crystal, space group, case, method, remark, result, lab value
CoSi, Fm-3m, -, revPBE, -, calculated E_gap 0.00 eV, -
Se2Ti, P-3m1, fixed HfSe2 cell, PBE+D3(BJ), -, average nearest-neighbor distance 2.602 Å; average Ti-site bond length (6 nearest neighbors) 2.602 Å, -
Br4HgZn, -, two-dimensional structure, PBEsol, -, average nearest-neighbor distance 2.647 Å; thickness d from the bottommost to the topmost atom 3.100 Å; lattice constant a 3.857 Å; unit cell dimension b 6.783 Å; average Hg-site bond length (6 nearest neighbors) 2.797 Å, -
GeSi5W3, Fmm2, under 4 GPa pressure, PBEsol, doubtful, N(E) within ~0.2 eV of EF 0.089 states/eV per atom, -
AgCu3Se2, R-3m, -, PET-MAD-S 1.6 (machine-learned potential), -, V/N 17.1 Å3/atom, -
InN2Sc, R-3m, +2% (0001) biaxial strain, PBE, -, V/N 12.7 Å3/atom, -
O4VW, Cmmm, -, r2SCAN, -, magnetic moment 0.37 μB/atom, -
AlB5N6, Cm, +0.8% (001) biaxial strain, LDA, -, electron band mass 0.59 mₑ, -
rocksalt NZr, Fm-3m, -, r2SCAN, -, N(E) within ~0.2 eV of EF 0.323 states/eV per atom; Fermi-surface average of vF 10.50 10⁵ m/s; GH 156.3 GPa; Young's modulus (Voigt–Reuss–Hill average) 391.5 GPa; stiffness matrix element C11 557.0 GPa; stiffness matrix element C12 117.2 GPa, "shear modulus = 160 GPa, Young's modulus = 510 GPa (fcc), C11 = 471 GPa (rock salt), C12 = 88 GPa (rock salt)"
AsCoO5Sr, C2, -, r2SCAN, -, magnetic moment 0.17 μB/atom, -
C2NiO6Zn, R-3, -, PBEsol, -, magnetic moment 0.20 μB/atom, -
AlGa2N3, Cm, -, PBEsol, -, shortest bond length from Ga to its first coordination sphere 1.932 Å; maximum first-shell bond length around gallium 1.966 Å, -